r²SCAN run on Bi2O2(SO3) (space group P1) (remark: signs depend on the cell's orientation) finished: second-order non-linear optical coefficient d33 = -1.19 pm/V, second-order non-linear optical coefficient d14 = -0.60 pm/V, second-order non-linear optical coefficient d16 = -0.10 pm/V, second-order non-linear optical coefficient d32 = 0.07 pm/V
r²SCAN run on Ca4AsPO (space group I4mm) (remark: signs depend on the cell's orientation) finished: second-order non-linear optical coefficient d33 = 1.97 pm/V, second-order non-linear optical coefficient d31 = -0.92 pm/V
r²SCAN run on Ba6Nb2O11 (space group P1) (remark: signs depend on the cell's orientation) finished: second-order non-linear optical coefficient d32 = -0.16 pm/V, second-order non-linear optical coefficient d31 = 0.13 pm/V, second-order non-linear optical coefficient d14 = -0.05 pm/V, second-order non-linear optical coefficient d33 = -0.01 pm/V
r²SCAN run on Al5Sb3Te3 (space group Pmm2) (remark: signs depend on the cell's orientation) finished: second-order non-linear optical coefficient d31 = 49.3 pm/V, second-order non-linear optical coefficient d32 = -45.5 pm/V, second-order non-linear optical coefficient d33 = 13.0 pm/V